Calculated properties

Ca12Al14O33 [I-4] | DFT (r2SCAN) | net magnetic moment 0.00 μB per atom
Hf₅Sn₃ (10-11) [P6₃/mcm] | DFT (r2SCAN) | work function 3.75 eV
TlCa₂Cl₅ [Cmcm] | hybrid DFT (HSE06) | computed band gap 5.40 eV
LaAu₂In₃ (001) [C2/m] | DFT (r2SCAN) (remark: perhaps lowered by a distortion) | surface energy 0.87 J/m²
Pt2Te3 [R-3m] | r²SCAN+D4 | elongation of the equilibrium shape 1 | flatness of the equilibrium shape 3.8 | share of the equilibrium shape on its main form of face 63 % | mean surface energy of the equilibrium shape 0.45 J/m² | formation energy of a 5 nm particle -0.305 eV per atom | sphericity of the equilibrium shape 0.69
Ca23NiHf4O32 [Cmmm] | DFT (r2SCAN) | computed band gap 2.90 eV
TaFe2B2 [Pmc21], (102) surface, slab: large | DFT (r2SCAN) | adsorption energy of F by r2SCAN -1.808 eV
Cs₄Au₇Sn₂ [R-3m] | DFT (r2SCAN) | formation energy -0.42 eV per atom
SrV₄O₁₀ [P-1] | hybrid DFT (HSE06) | formation energy -2.65 eV per atom
rock-salt ZnS [Fm-3m] | hybrid DFT (HSE06) | computed least direct gap 3.45 eV [lab value: ZnS (cubic, F-43m): band gap = 3.8 eV (single crystal)]
ordered Hg₀.₄Cd₀.₆Se₀.₂S₀.₈ [I-4m2], S-site Bi | the study of a defect (r²SCAN+rVV10, against HSE06's band edges) | defect's formation energy in mid-gap, under the growth that favours it 2.31 eV | defect's formation energy in mid-gap on its cheapest site, under the growth that favours it 2.31 eV
SrLaAl [P63/mmc], (0001) surface | DFT (r2SCAN) | surface energy 0.71 J/m²